Computed values

Within GGA-PBEsol, O diffusion along the Σ3(112)[11̄0] symmetric tilt GB in bcc Ta (remark: the same calculation in r2SCAN missed its lab check) is found to have a diffusion activation energy along [11̄0], including any defect formation of 1.48 eV, a diffusion activation energy along [111̄], including any defect formation of 1.46 eV, an activation energy difference relative to bulk diffusion, along the easiest direction of 0.43 eV and a Qgb − Qv + E_seg (minimum over directions, E_seg < 0 for segregation) of 0.07 eV.

Al diffusion along the Ir(111)/Ti-terminated TiN(111) coincidence interface (lattices matched 16:13 by surface cells, in-plane rotation 13.9°, TiN lattice strained to fit by 0.8% and 0.8%) was studied in r²SCAN (remark: this method missed its lab check; an idealized interface; metastable, as the host can rebuild around the defect), where its diffusion activation energy along [1̄01], including any defect formation equals 3.80 eV, its diffusion activation energy along [12̄1], including any defect formation equals 3.80 eV, its activation energy difference relative to bulk diffusion, along the easiest direction equals -0.31 eV and its Qgb − Qv + E_seg (minimum over directions, E_seg < 0 for segregation) equals -0.35 eV.

Within RPBE, Ta diffusion along the Σ5 twist grain boundary on the (001) plane of fcc Rh (remark: the same calculation in r2SCAN missed its lab check) is found to have a diffusion activation energy along [310], including any defect formation of 1.80 eV and a diffusion activation energy along [1̄30], including any defect formation of 1.80 eV.

Within r²SCAN, Co diffusion along the Σ5 (001) twist grain boundary in fcc Cu (remark: this method missed its lab check) is found to have a diffusion activation energy along [310], including any defect formation of 0.94 eV, a diffusion activation energy along [1̄30], including any defect formation of 0.94 eV, an activation energy difference relative to bulk diffusion, along the easiest direction of -1.04 eV and a Qgb − Qv + E_seg (minimum over directions, E_seg < 0 for segregation) of -1.10 eV.

Within RPBE, Al diffusion along the Σ11 (113)[11̄0] symmetric tilt grain boundary in fcc Ir (remark: the same calculation in r2SCAN missed its lab check) is found to have a diffusion activation energy along [11̄0], including any defect formation of 2.46 eV, a diffusion activation energy along [332̄], including any defect formation of 3.55 eV, an activation energy difference relative to bulk diffusion, along the easiest direction of -1.39 eV and a Qgb − Qv + E_seg (minimum over directions, E_seg < 0 for segregation) of -1.59 eV.

C diffusion along the coincidence interface of Mo(110) with Ru(0001) (15:16 coincidence cell, rotation angle 24.7°, Ru strained by 3% and 0.9%) was studied in GGA-PBEsol (remark: the same calculation in r2SCAN missed its lab check; an idealized interface), where its diffusion activation energy along [1̄11], including any defect formation equals 1.82 eV, its diffusion activation energy along [11̄2], including any defect formation equals 1.82 eV, its activation energy difference relative to bulk diffusion, along the easiest direction equals 0.48 eV and its Qgb − Qv + E_seg (minimum over directions, E_seg < 0 for segregation) equals -0.75 eV.

Re diffusion along the Σ3(111)[11̄0] symmetric tilt GB in bcc Mo was studied in GGA-PBEsol (remark: the same calculation in r2SCAN missed its lab check), where its diffusion activation energy along [11̄0], including any defect formation equals 2.28 eV, its diffusion activation energy along [112̄], including any defect formation equals 2.55 eV, its activation energy difference relative to bulk diffusion, along the easiest direction equals -2.03 eV and its Qgb − Qv + E_seg (minimum over directions, E_seg < 0 for segregation) equals -2.49 eV.

Mo diffusion along the coincidence interface of Rh(111) with Ti-terminated TiN(111) (matched at 16:13 surface cells, rotated by 13.9°, TiN strained by -0.4% and -0.4%) was studied in RPBE (remark: the same calculation in r2SCAN missed its lab check; an idealized interface; metastable, as the host can rebuild around the defect), where its diffusion activation energy along [1̄01], including any defect formation equals 3.35 eV, its diffusion activation energy along [12̄1], including any defect formation equals 3.35 eV, its activation energy difference relative to bulk diffusion, along the easiest direction equals -0.33 eV and its Qgb − Qv + E_seg (minimum over directions, E_seg < 0 for segregation) equals -0.15 eV.

Cl diffusion along the coincidence interface of Cu(111) with Ta-terminated rock-salt TaN(111) (lattices matched 13:9 by surface cells, in-plane rotation 13.9°, TaN lattice strained to fit by -2.3% and -2.3%) was studied in RPBE (remark: the same calculation in r2SCAN missed its lab check; an idealized interface), where its diffusion activation energy along [1̄01], including any defect formation equals 1.40 eV, its diffusion activation energy along [12̄1], including any defect formation equals 1.40 eV, its activation energy difference relative to bulk diffusion, along the easiest direction equals 0.15 eV and its Qgb − Qv + E_seg (minimum over directions, E_seg < 0 for segregation) equals -0.57 eV.

Within r²SCAN, Cl diffusion along the Rh(111)/Si-terminated 3C-SiC(111) coincidence interface (lattices matched 4:3 by surface cells, in-plane rotation 30°, SiC lattice strained to fit by 0.7% and 0.7%) (remark: this method missed its lab check; an idealized interface) is found to have a diffusion activation energy along [1̄01], including any defect formation of 2.53 eV and a diffusion activation energy along [12̄1], including any defect formation of 2.53 eV.

Within r²SCAN, Mn diffusion along the [11̄00] symmetric tilt boundary with a (112̄4) boundary plane in hcp Ru (remark: this method missed its lab check) is found to have a diffusion activation energy along [11̄00], including any defect formation of 2.71 eV, a diffusion activation energy along [224̄3̄], including any defect formation of 2.51 eV, an activation energy difference relative to bulk diffusion, along the easiest direction of -2.47 eV and a Qgb − Qv + E_seg (minimum over directions, E_seg < 0 for segregation) of -2.86 eV.

Within RPBE, Bi diffusion along the coincidence interface between Rh (111) and the O-terminated (0001) face of α-quartz SiO₂ (lattices matched 13:4 by surface cells, in-plane rotation 13.9°, SiO₂ lattice strained to fit by -1.5% and -1.5%) (remark: the same calculation in r2SCAN missed its lab check; an idealized interface) is found to have a diffusion activation energy along [1̄01], including any defect formation of 2.28 eV and a diffusion activation energy along [12̄1], including any defect formation of 2.28 eV.

Within RPBE, interphase-boundary diffusion of Cl along coincidence-matched Rh(111)/β-Si₃N₄(0001) (lattices matched 25:3 by surface cells, in-plane rotation 30°, Si₃N₄ lattice strained to fit by 2% and 2%) (remark: the same calculation in r2SCAN missed its lab check; an idealized interface) is found to have a diffusion activation energy along [1̄01], including any defect formation of 2.98 eV, a diffusion activation energy along [12̄1], including any defect formation of 2.98 eV, an activation energy difference relative to bulk diffusion, along the easiest direction of 0.38 eV and a Qgb − Qv + E_seg (minimum over directions, E_seg < 0 for segregation) of -1.91 eV.

W self-diffusion along the Σ9 (221)[1-10] symmetric tilt grain boundary in bcc W was studied in RPBE (remark: the same calculation in r2SCAN missed its lab check), where its diffusion activation energy along [11̄0], including any defect formation equals 1.48 eV and its diffusion activation energy along [114̄], including any defect formation equals 2.50 eV.

Within r²SCAN, B diffusion along the coincidence interface between Rh (111) and the Ta-terminated (0001) face of WC-type TaN (lattices matched 16:13 by surface cells, in-plane rotation 13.9°, TaN lattice strained to fit by 1.5% and 1.5%) (remark: this method missed its lab check; an idealized interface) is found to have a diffusion activation energy along [1̄01], including any defect formation of 1.90 eV, a diffusion activation energy along [12̄1], including any defect formation of 1.90 eV, an activation energy difference relative to bulk diffusion, along the easiest direction of -0.27 eV and a Qgb − Qv + E_seg (minimum over directions, E_seg < 0 for segregation) of -0.54 eV.

Within RPBE, magnesium impurity diffusion along the Σ7 [1̄11](321) STGB of FCC aluminum (remark: the same calculation in r2SCAN missed its lab check) is found to have a diffusion activation energy along [1̄11], including any defect formation of 1.09 eV and a diffusion activation energy along [14̄5], including any defect formation of 1.09 eV.

Nb self-diffusion along the Σ5 (210)[001] symmetric tilt grain boundary in bcc Nb was studied in r²SCAN (remark: this method missed its lab check), where its diffusion activation energy along [001], including any defect formation equals 0.66 eV.

Within rev-vdW-DF2, Al diffusion along the coincidence interface of Cu(111) with two sheets of 2H-MoS2 (matched at 19:12 surface cells, rotated by 6.6°, MoS2 strained by -0.2% and -0.2%) (remark: the same calculation in r2SCAN missed its lab check; an idealized interface) is found to have a diffusion activation energy along [1̄01], including any defect formation of 1.44 eV, a diffusion activation energy along [12̄1], including any defect formation of 1.44 eV, an activation energy difference relative to bulk diffusion, along the easiest direction of -0.33 eV and a Qgb − Qv + E_seg (minimum over directions, E_seg < 0 for segregation) of -0.25 eV.

Within r²SCAN, Co diffusion along the coincidence interface of Cu(111) with Ta-terminated trigonal Ta2N(0001) (lattices matched 13:9 by surface cells, in-plane rotation 13.9°, Ta₂N lattice strained to fit by -1.2% and -1.2%) (remark: this method missed its lab check; an idealized interface) is found to have a diffusion activation energy along [1̄01], including any defect formation of 1.61 eV, a diffusion activation energy along [12̄1], including any defect formation of 1.61 eV, an activation energy difference relative to bulk diffusion, along the easiest direction of -0.38 eV and a Qgb − Qv + E_seg (minimum over directions, E_seg < 0 for segregation) of -0.66 eV.

Within GGA-PBEsol, H diffusion along the coincidence interface of Mo(110) with Ti(0001) (15:14 coincidence cell, rotation angle 0.4°, Ti strained by 1.4% and -0.6%) (remark: the same calculation in r2SCAN missed its lab check; an idealized interface; the defect probably lies lower away from the interface; a lower structure of the clean boundary exists) is found to have a diffusion activation energy along [1̄11], including any defect formation of 0.46 eV, a diffusion activation energy along [11̄2], including any defect formation of 0.28 eV, an activation energy difference relative to bulk diffusion, along the easiest direction of 0.12 eV and a Qgb − Qv + E_seg (minimum over directions, E_seg < 0 for segregation) of -0.98 eV.

Within RPBE, C diffusion along the coincidence interface of W(001) with TiN(001) (lattices matched 8:9 by surface cells, in-plane rotation 45°, TiN lattice strained to fit by -0.2% and -0.2%) (remark: the same calculation in r2SCAN missed its lab check; an idealized interface) is found to have a diffusion activation energy along [010], including any defect formation of 1.81 eV, a diffusion activation energy along [1̄00], including any defect formation of 1.81 eV, an activation energy difference relative to bulk diffusion, along the easiest direction of 0.33 eV and a Qgb − Qv + E_seg (minimum over directions, E_seg < 0 for segregation) of -2.13 eV.

Within GGA-PBEsol, interphase-boundary diffusion of Ag along coincidence-matched Cu(111)/β-Si₃N₄(0001) (lattices matched 9:1 by surface cells, in-plane rotation 0°, Si₃N₄ lattice strained to fit by -0.3% and -0.3%) (remark: the same calculation in r2SCAN missed its lab check; an idealized interface) is found to have a diffusion activation energy along [1̄01], including any defect formation of 1.69 eV and a diffusion activation energy along [12̄1], including any defect formation of 1.69 eV.

bulk diffusion of C in fcc Au was studied in RPBE (remark: the same calculation in r2SCAN missed its lab check), where its overall diffusion activation energy (migration plus any defect formation) equals 0.49 eV.

Within r²SCAN, N diffusion along the Cu(111)/Ti-terminated TiN(111) coincidence interface (lattices matched 4:3 by surface cells, in-plane rotation 30°, TiN lattice strained to fit by -2.4% and -2.4%) (remark: this method missed its lab check; an idealized interface) is found to have a diffusion activation energy along [1̄01], including any defect formation of 0.84 eV, a diffusion activation energy along [12̄1], including any defect formation of 0.84 eV, an activation energy difference relative to bulk diffusion, along the easiest direction of -0.24 eV and a Qgb − Qv + E_seg (minimum over directions, E_seg < 0 for segregation) of -3.36 eV.